Calculated properties

Within r2SCAN+rVV10, BiInS3 (space group Pnma) is found to have a formation energy of -0.58 eV/atom. Within r2SCAN+rVV10, rhombohedral potassium chromium disulfide (space group #166) is found to have an elongation of the equilibrium shape of 1.11, a flatness of the equilibrium shape of 1, a share of the equilibrium shape on its main form of face of 86 %, a mean surface energy of the equilibrium shape of 0.57 J/m², a formation energy of a 5 nm particle of -1.179 eV per atom and a sphericity of the equilibrium shape of 0.84. Within DFT (r2SCAN), Tl2SnSb (space group P4mm) is found to have a volume of 30.4 Å³/atom. SrZnB2O5 (space group C2) was studied in r2SCAN+rVV10, where its volume equals 11.6 Å³/atom. Within DD-RSH-CAM with spin-orbit coupling, rhombohedral ordered MgSe0.2S0.8 (space group #166) is found to have a calculated excess of the least direct gap over the band gap by DD-RSH-CAM of 0.95 eV. Zr5BN4 (space group I4/m) was studied in DFT (r2SCAN), where its density equals 6.93 g/cm³, its energy above competing phases equals 20 meV/atom, its cohesive energy equals 7.10 eV/atom and its states at Fermi level equals 0.26 per eV per atom. orthorhombic GeMnRh (space group #46) was studied in r2SCAN, from the Fermi surface, where its mean plasma frequency equals 2.58 eV. In the lab, Fe2O3 (R-3c) shows a formation enthalpy of -825 kJ/mol (dehydrated at 400 C). alpha-iron sesquioxide (space group #167) was studied in DFT (r2SCAN), where its formation energy equals -1.70 eV/atom. Within LDA against the same mixture relaxed again, monoclinic C4NbTi5 (space group #12) (compare: mixture) is found to have an energy in LDA above the mixture of its competing phases of 66 meV per atom. Within DFT (r2SCAN), trigonal Ge3SeTe2 (space group #164) is found to have a density of 6.12 g/cm³, an energy above competing phases of 87 meV/atom and a cohesive energy of 3.15 eV/atom. trigonal Cd2Sb2Sr (space group #164) (temperature: 300, doping: 20) was studied in DFT (r2SCAN), where its calculated band gap with spin-orbit coupling, negative for an overlap equals 0.17 eV. Within hybrid DFT (HSE06), tetragonal Ca2Ge2O7Zn (space group #113) is found to have a calculated least direct gap of 4.92 eV and a calculated band gap with spin-orbit coupling of 4.91 eV. Within DD-RSH-CAM with spin-orbit coupling, Ga2AlAsSe3 (space group Cm) is found to have a calculated excess of the least direct gap over the band gap by DD-RSH-CAM of 0.10 eV. Within DFT (r2SCAN), FeSc8V7O32 (space group P1) is found to have a bulk modulus of 159 GPa. InAlO3 (space group P63/mmc) was studied in DFT (r2SCAN), where its depth of the self-trapped hole's level equals 1.80 eV and its hole self-trapping energy equals 0.68 eV. Within hybrid DFT (HSE06), monoclinic B3Mg4O10Tb (space group #8) (remark: 4f levels left out) is found to have a calculated band gap of 5.89 eV. Within DFT-PBEsol, the (010) surface of V3CAs (space group Cmcm) is found to have a surface energy of 1.88 J/m2. The (103) surface of SmMn2Ge2 (space group I4/mmm) was studied in DFT (r2SCAN), where its work function equals 3.87 eV. a cubic sodium hexafluoroarsenate(100) slab (space group #225) was studied in r2SCAN+rVV10, where its semilocal electron affinity equals 3.75 eV and its semilocal ionisation energy equals 10.24 eV. Within PET-MAD scaled to r2SCAN, in a cluster expansion on structures that the potential relaxed and DFT didn't, cubic lithium zinc nitride (space group #216) (pair: Li Zn) is found to have a disordering temperature by a learned potential's cluster expansion, scaled to DFT of 1940 K, a temperature of full disorder by a learned potential's cluster expansion, scaled to DFT of 2000 K, a share of antisites at 1000 K by a learned potential's cluster expansion, scaled to DFT of 0.5 % and an ordering energy by a learned potential's cluster expansion, scaled to DFT of 76 meV per atom. orthorhombic CrHf48Mg15N16 (space group #42) was studied in DFT (r2SCAN), where its shear modulus equals 79 GPa and its Young's modulus equals 195 GPa. triclinic Ag3O12V4 (space group #1) was studied in DFT (r2SCAN), where its net magnetic moment equals 0.00 μB/atom. Within optB88-vdW, trigonal platinum ditelluride (space group #164) is found to have a mean surface energy of the equilibrium shape of 0.50 J/m², a share of the equilibrium shape on its main form of face of 37 %, a flatness of the equilibrium shape of 2.36, an elongation of the equilibrium shape of 1, a sphericity of the equilibrium shape of 0.82 and a formation energy of a 5 nm particle of -0.254 eV per atom. Within DFT (r2SCAN), a trigonal GeMg6Sn2(0001) slab (space group #164) is found to have an adsorption energy of whole H2O in r2SCAN of -0.81 eV. As measured, LiNbO3 (trigonal, R3c) has a band gap of 4.2 eV (single crystal). Within hybrid DFT (HSE06), orthorhombic LN (space group #62) is found to have a calculated band gap of 3.85 eV. tetragonal AgRhTi4 (space group #123) was studied in DFT (r2SCAN), where its volume equals 16.2 Å³/atom. CuIn2Se4 (space group Fd-3m) was studied in r2SCAN+rVV10, where its shear modulus equals 23 GPa and its Young's modulus equals 62 GPa. monoclinic Ge3ScTe6 (space group #11) was studied in hybrid DFT (HSE06), where its calculated band gap equals 0.00 eV. an orthorhombic Ge2MnPd3(012) slab (space group #62) was studied in DFT (r2SCAN), where its work function equals 4.35 eV. monoclinic CClLa (space group #12) was studied in r2SCAN+D4, where its formation energy equals -1.54 eV/atom. Within HSE06 with spin-orbit coupling, orthorhombic AsPSnZn (space group #24) is found to have an excess of the least direct gap over the band gap by HSE06 with spin-orbit coupling of 0.00 eV and a narrowing of HSE06's band gap by spin-orbit coupling of 0.07 eV. a monoclinic As4Fe3Ni(101) slab (space group #6) was studied in r2SCAN+rVV10, where its surface energy equals 1.23 J/m2.